Calculated properties

r2SCAN+rVV10 gives a surface Ga atom (bonded to 3 As, and to Cl of the adsorbate; 0.2 Å below the adsorbate-free surface's top heavy atom) beside reacted SiCl4 (split into Cl3Si (on As) and Cl (on Ga)) on clean GaAs(110) surface (adsorbed at a surface density of 0.74 × 10¹⁴ per cm²) (remark: other products may be lower) a shortest bond length Ga-As of 2.42 Å, a longest bond length Ga-As of 2.57 Å and a bond length Ga-Cl (to the adsorbate) of 2.18 Å.